DFT-r2SCAN run on VPt5 intermetallic (space group #65) finished: incompressibility = 256 GPa